DFT results

With r2SCAN+rVV10, we obtain for a hexagonal C(0001)/α-Bi2Ti4O11(100) stack a shortest distance across of 3.11 Å and an interface dipole of -0.185 eV. Calculations on a cubic ScSe(100)/tetragonal FeGa3(001) stack with r2SCAN+rVV10 yield a shortest distance across of 2.47 Å and an interface dipole of -1.34 eV. Calculations on a hexagonal NbN(10-10)/cubic PbTe(100) stack with r2SCAN+rVV10 yield a shortest distance across of 2.79 Å and an interface dipole of 0.773 eV. With r2SCAN+rVV10, we obtain for an orthorhombic PdSi(111)/tetragonal BAsO4(100) stack a shortest distance across of 1.60 Å and an interface dipole of -0.912 eV. Calculations on a cubic Laves phase NdPt2(100)/TiO2(112) (I41/amd) stack with r2SCAN+rVV10 yield a shortest distance across of 2.33 Å and an interface dipole of -2.32 eV. With r2SCAN+rVV10, we obtain for Cmcm CaPtO3(001) on P42/mnm SnO2(100) a shortest distance across of 1.97 Å. With r2SCAN+rVV10, we obtain for Pm-3m ScPt3(110) on Fd-3m CoCr2O4(110), fit 2 a shortest distance across of 1.95 Å and an interface dipole of -1.01 eV. Calculations on a cubic C(110)/half-Heusler DyNiSb(110) stack with r2SCAN+rVV10 yield a shortest distance across of 2.09 Å. Calculations on a tetragonal CoPt(100)/orthorhombic PtO2(100) stack with r2SCAN+rVV10 yield a shortest distance across of 1.81 Å and an interface dipole of -2.56 eV. Calculations on Fd-3m LiZn(111) on P42/nmc ZrO2(101) with r2SCAN+rVV10 yield a shortest distance across of 1.82 Å and an interface dipole of -0.899 eV. Calculations on a monoclinic TiO(001)/monoclinic Lu2WO6(100) stack with r2SCAN+rVV10 yield a shortest distance across of 1.88 Å and an interface dipole of -0.713 eV. Calculations on a hexagonal Re(10-11)/zircon-type ZrSiO4(110) stack with r2SCAN+rVV10 yield a shortest distance across of 2.03 Å and an interface dipole of 0.556 eV. Calculations on Fm-3m Ag(111) on R-3m RbPrSe2(0001) with r2SCAN+rVV10 yield a shortest distance across of 3.43 Å and an interface dipole of 2.23 eV. Calculations on a cubic CoSi2(110)/rhombohedral Ba3W2O9(01-12) stack with r2SCAN+rVV10 yield a shortest distance across of 1.74 Å and an interface dipole of 2.11 eV. Calculations on a cubic C(110)/tetragonal SrWO4(112) stack, coincidence cell 2 with r2SCAN+rVV10 yield a shortest distance across of 1.42 Å. With r2SCAN+rVV10, we obtain for an α-W(100)/ferroelectric orthorhombic ZrO2(100) stack a shortest distance across of 1.97 Å and an interface dipole of -0.338 eV. With r2SCAN+rVV10, we obtain for a cubic AcH2(111)/ε-GaSe(0001) stack a shortest distance across of 2.99 Å and an interface dipole of -1.64 eV. With r2SCAN+rVV10, we obtain for a cubic TiN(100)/tetragonal CuGaS2(110) stack a shortest distance across of 2.03 Å and an interface dipole of -2.12 eV. Calculations on I41/amd Sn(110) on Pnnm InS(010) with r2SCAN+rVV10 yield a shortest distance across of 2.52 Å and an interface dipole of -1.44 eV. With r2SCAN+rVV10, we obtain for a rhombohedral Th3N4(0001)/tetragonal AgLaOS(001) stack a shortest distance across of 2.15 Å and an interface dipole of 0.594 eV. With r2SCAN+rVV10, we obtain for a hexagonal AuSn(0001)/cubic BeS(110) stack a shortest distance across of 2.35 Å and an interface dipole of -0.713 eV. With r2SCAN+rVV10, we obtain for a hexagonal Re(10-10)/tetragonal Sr3Ti2O7(001) stack a shortest distance across of 1.93 Å and an interface dipole of 3.39 eV. Calculations on Pm-3m NiAl(110) on P42/mnm TiO2(100), fit 2 with r2SCAN+rVV10 yield a shortest distance across of 1.86 Å and an interface dipole of -0.563 eV. Calculations on a cubic La(100)/rhombohedral Al2O3(11-23) stack with r2SCAN+rVV10 yield a shortest distance across of 2.40 Å and an interface dipole of 0.140 eV. With r2SCAN+rVV10, we obtain for a CsCl-type ThTe(100)/cubic Y3Al5O12(100) stack a shortest distance across of 2.27 Å and an interface dipole of 1.39 eV. Calculations on a tetragonal TiSb2(101)/monoclinic Bi2O3(010) stack with r2SCAN+rVV10 yield a shortest distance across of 1.73 Å and an interface dipole of 1.12 eV. Calculations on an α-Al(110)/orthorhombic PbZrO3(100) stack, coincidence cell 4 with r2SCAN+rVV10 yield a shortest distance across of 1.80 Å and an interface dipole of 0.563 eV. With r2SCAN+rVV10, we obtain for a tetragonal MoO2(100)/rhombohedral Ga2O3(01-12) stack a shortest distance across of 1.87 Å and an interface dipole of 2.44 eV. With r2SCAN+rVV10, we obtain for P63/mmc Hf2S(10-12) on P2/c MgWO4(11-1) a shortest distance across of 1.99 Å and an interface dipole of -0.378 eV. With r2SCAN+rVV10, we obtain for a hexagonal Ti(0001)/tetragonal CuBSe2(101) stack, coincidence cell 3 a shortest distance across of 2.15 Å and an interface dipole of -0.183 eV. With r2SCAN+rVV10, we obtain for I41/amd WB(001) on F-43m InAs(100) a shortest distance across of 2.10 Å and an interface dipole of -0.722 eV. Calculations on a bcc Nb(100)/rhombohedral Fe2O3(01-12) stack with r2SCAN+rVV10 yield a shortest distance across of 2.04 Å and an interface dipole of -0.861 eV.